{"compound": "TaNbN2", "space_group": "P-3m1", "method": "DFT-PBE", "formation energy [eV per atom]": -1.29}
{"compound": "ordered Cd0.5Zn0.5S", "space_group": "No. 156", "method": "DFT-HSE06", "calculated band gap [eV]": 2.60}
{"compound": "ordered In0.5Al0.5P", "space_group": "No. 115", "method": "DFT-PBE", "density [g/cm³]": 3.610, "mean distance to the nearest neighbour [Å]": 2.442, "lattice constant a [Å]": 4.044, "lattice constant c [Å]": 5.731, "mean distance from In to its 4 nearest neighbours [Å]": 2.557}
{"compound": "Ge2Si2Ti2VZr", "space_group": "No. 25", "system": "1 + 1 superlattice", "method": "r²SCAN+rVV10", "remark": "doubtful: it includes the strain energy of another functional's geometry", "formation energy [eV per atom]": -0.43}
{"compound": "Sb2Se2Te", "system": "nanosheet, two layers, turned 180°, Se over Sb", "method": "PBE+D3", "calculated band gap [eV]": 0.46}
{"compound": "AlC4CrTa2Ti4", "space_group": "No. 187", "system": "1 + 1 superlattice", "method": "DFT-PBEsol", "formation energy [eV per atom]": -0.63}
{"compound": "Hf2NbWO8", "space_group": "P1", "system": "1 + 1 superlattice", "method": "MACE-MPA-0 (machine-learned potential)", "shear modulus (Hill average) [GPa]": 65.13, "Young's modulus (Hill average) [GPa]": 173.0, "highest zone-centre vibration of the computed cell [cm⁻¹]": 644.7, "Poisson's ratio (Hill average)": 0.328, "longitudinal speed of sound in a polycrystal [km/s]": 5.317, "transverse speed of sound in a polycrystal [km/s]": 2.690}
{"compound": "Br2Ni", "system": "nanosheet, two layers, parallel, Br over Ni", "method": "PBE+D3(BJ)", "electron affinity [eV]": 5.23}